{"compound": "a free-standing (0001) film of 8 cation layers cut from α (corundum, R-3c) Ga2O3", "system": "indexed on a 5.0 × 5.0 × 13.4 Å cell, bare", "method": "one-shot HSE06 on r2SCAN+rVV10 orbitals and geometries", "remark": "not checked against measurements; the k-mesh can miss a band edge", "electron affinity from the bulk CBM, averaged over both surfaces [eV]": 3.39}
{"compound": "gaseous [InI]2", "method": "PBE0-D3(BJ)", "magnitude of the dipole moment [D]": 0.01, "E_HOMO [eV]": -6.29, "calculated HOMO/LUMO gap, ΔEH-L [eV]": 4.35, "zero-point vibrational correction [kJ mol⁻¹]": 2.9, "absolute entropy at 298 K (standard state) [J/(mol K)]": 404, "wavenumber of the strongest IR-active mode in the harmonic approximation [cm⁻¹]": 118}